compound  symmetry  theory  remark  alloy formation enthalpy from the Cm parent compounds In2Ga2AlSb5 and In2Ga2AlAs5 [meV/atom]
AlAs2Ga2In2Sb3  Cm  B3LYP  doubtful: it includes the strain energy of another functional's geometry  16.88